TlPbI2Br (Cmcm) / r2SCAN shifted to the HSE06 gap + SOC / refractive index along the a axis at 589 nm 3.01 / n (E ∥ b, λ = 589 nm) 2.89 / real part of the refractive index for E ∥ c at 589 nm 2.65
CaSn2O5 (Cmcm) / r2SCAN shifted to the HSE06 gap / refractive index along the a axis at 589 nm 1.88 / n (E ∥ b, λ = 589 nm) 1.90 / real part of the refractive index for E ∥ c at 589 nm 1.91
Tl3La2ScS6 (C2/m) / r2SCAN+rVV10 shifted to the HSE06 gap / refractive index along the a axis at 589 nm 2.80 / n (E ∥ b, λ = 589 nm) 2.80 / refractive index along c* at a wavelength of 589 nm 2.89
AgCd2PaO6 (C2/m) / r2SCAN shifted to the HSE06 gap / refractive index n for 589 nm light polarised at 57° to the c axis 2.08 / n (E ∥ b, λ = 589 nm) 2.49 / principal refractive index at 589 nm (31° from a) 2.62
KNiIrCl6 (P312) / r2SCAN+U+rVV10 shifted to the HSE06 gap / real part of the refractive index at 589 nm with the electric field perpendicular to c 1.92 / real part of the refractive index for E ∥ c at 589 nm 1.85
InP5 (Pmc21) / r2SCAN+rVV10 shifted to the HSE06 gap / refractive index along the a axis at 589 nm 4.91 / n (E ∥ b, λ = 589 nm) 4.73 / real part of the refractive index for E ∥ c at 589 nm 4.38
Ra2CaC6O6N6 (R-3) / r2SCAN shifted to the HSE06 gap / real part of the refractive index at 589 nm with the electric field perpendicular to c 1.96 / real part of the refractive index for E ∥ c at 589 nm 1.63
TlCeSiS4 (P-1) / r2SCAN+rVV10 shifted to the HSE06 gap / principal refractive index at 589 nm (50° from a) 2.23 / refractive index at 589 nm in a direction 28° from the b axis 2.25 / refractive index n for 589 nm light polarised at 25° to the c axis 2.27
CuV4O11 (Cm) / r2SCAN shifted to the HSE06 gap / refractive index (589 nm, nearly ⊥ ab plane) 2.45 / n (E ∥ b, λ = 589 nm) 2.49 / principal refractive index at 589 nm (3° from a) 2.61
SrMg2Bi2 (P-3m1) / r2SCAN shifted to the HSE06 gap + SOC / real part of the refractive index at 589 nm with the electric field perpendicular to c 4.16 / real part of the refractive index for E ∥ c at 589 nm 3.98
Ag2ZrSe2S (C2/m) / r2SCAN shifted to the HSE06 gap / index of refraction at 589 nm approximately perpendicular to the bc-plane 3.24 / n (E ∥ b, λ = 589 nm) 3.52 / refractive index n for 589 nm light polarised at 8° to the c axis 3.72
Be4H7Br (Pmn21) / r2SCAN shifted to the HSE06 gap / refractive index along the a axis at 589 nm 1.79 / n (E ∥ b, λ = 589 nm) 1.78 / real part of the refractive index for E ∥ c at 589 nm 1.76